Computed values

Formula	Symmetry	System	Theory	Result
InGaCrF6	C2	at 300 K	r2SCAN+U	median phonon group velocity (heat-carrying modes, κ_max direction) 1.3 km/s; median relaxation time of heat-carrying phonons along the highest-κ direction 1.4 ps
Eu2BN2I	P21/m	-	r2SCAN and HSE06	ε_inf 4.29; ionic dielectric constant ε_ion 4.27; refractive index 2.07; birefringence Δn 0.040; optical reflectivity at photon energies below E_g 0.122; electronic contribution to the polarizability 17.1 Å³ per formula unit